First-principles data

Calculations on Br4Cu2Zn in P-42m with rSCAN yield a calculated band gap of 1.44 eV.

Calculations on As4BaSn4Sr in P2/m (on the lattice of BaSrGe4As4) with HSE06 hybrid DFT yield a calculated band gap of 0.00 eV.

With HSE06 hybrid DFT, we obtain for BiNaTe2 in R-3m a calculated band gap of 1.57 eV.

With DFT-LDA, we obtain for AsSSc2 in C2/m a calculated band gap of 0.00 eV.